First-principles data

monoclinic barium metatitanate in C2/c by r²SCAN → mean phonon frequency (Ba) 104 cm-1, mean phonon frequency (Ti) 333 cm-1, mean phonon frequency (O) 392 cm-1
WRu7 in P-6m2 by r²SCAN → mean phonon frequency (W) 143 cm-1, mean phonon frequency (Ru) 196 cm-1
rhombohedral HgGa$_4$Sb$_4$Te in R3m by r2SCAN+rVV10 → mean phonon frequency (Hg) 63 cm-1, mean phonon frequency (Ga) 163 cm-1, mean phonon frequency (Sb) 128 cm-1, mean phonon frequency (Te) 113 cm-1
orthorhombic BaCaSnSb$_2$ (barium calcium tin antimonide) in Cmc2$_1$ by r2SCAN+rVV10 → mean phonon frequency (Ba) 77 cm-1, mean phonon frequency (Ca) 144 cm-1, mean phonon frequency (Sn) 87 cm-1, mean phonon frequency (Sb) 90 cm-1
orthorhombic SrBi$_3$CuS$_6$ (strontium bismuth copper sulfide) in Pmc2$_1$ by r²SCAN → mean phonon frequency (Sr) 109 cm-1, mean phonon frequency (Bi) 72 cm-1, mean phonon frequency (Cu) 102 cm-1, mean phonon frequency (S) 210 cm-1
MnGa2Se2S2 in P1 by r²SCAN → mean phonon frequency (Mn) 162 cm-1, mean phonon frequency (Ga) 178 cm-1, mean phonon frequency (Se) 151 cm-1, mean phonon frequency (S) 253 cm-1
KSnAsS5 in Pbam by r2SCAN+rVV10 → mean phonon frequency (K) 95 cm-1, mean phonon frequency (Sn) 133 cm-1, mean phonon frequency (As) 175 cm-1, mean phonon frequency (S) 236 cm-1
monoclinic C$_8$H$_{10}$Br$_2$MnN$_4$O$_2$ in C2/c by r2SCAN+rVV10 → mean phonon frequency (Mn) 170 cm-1, mean phonon frequency (C) 879 cm-1, mean phonon frequency (O) 321 cm-1, mean phonon frequency (N) 736 cm-1, mean phonon frequency (H) 1653 cm-1, mean phonon frequency (Br) 85 cm-1
KCa12Si4O18(SO4)2F in R-3m by r²SCAN → mean phonon frequency (K) 94 cm-1, mean phonon frequency (Ca) 229 cm-1, mean phonon frequency (Si) 586 cm-1, mean phonon frequency (S) 682 cm-1, mean phonon frequency (O) 464 cm-1, mean phonon frequency (F) 330 cm-1
monoclinic Ag$_3$Mg$_2$PtO$_6$ (silver magnesium platinum oxide) in C2/m by r²SCAN → mean phonon frequency 339 cm-1, Debye temperature of the mean phonon frequency 651 K, widest phonon gap 0 cm-1, zero point energy 63.1 meV/atom, isochoric specific heat at 298 K 0.351 J/(g K)
triclinic Cu$_3$Nb$_2$O$_8$ (copper niobium oxide) in P$\bar{1}$ by r²SCAN → mean phonon frequency (Cu) 202 cm-1, mean phonon frequency (Nb) 250 cm-1, mean phonon frequency (O) 436 cm-1
K2ZnTe2 in Ibam by r2SCAN+rVV10 → mean phonon frequency (K) 105 cm-1, mean phonon frequency (Zn) 132 cm-1, mean phonon frequency (Te) 87 cm-1
HfRuIrGa in F-43m by r²SCAN → mean phonon frequency 160 cm-1, Debye temperature of the mean phonon frequency 308 K, widest phonon gap 0 cm-1, zero point energy 29.8 meV/atom, isochoric specific heat at 298 K 0.175 J/(g K)
orthorhombic Cs$_2$Ni$_3$Se$_4$ (cesium nickel selenide) in Fmmm by r2SCAN+rVV10 → mean phonon frequency (Cs) 64 cm-1, mean phonon frequency (Ni) 197 cm-1, mean phonon frequency (Se) 157 cm-1
monoclinic InSnTe$_3$ (indium tin telluride) in C2/m by r2SCAN+rVV10 → mean phonon frequency (In) 93 cm-1, mean phonon frequency (Sn) 95 cm-1, mean phonon frequency (Te) 86 cm-1
Sr3P2S8 in R-3c by r2SCAN+rVV10 → mean phonon frequency (Sr) 107 cm-1, mean phonon frequency (P) 411 cm-1, mean phonon frequency (S) 239 cm-1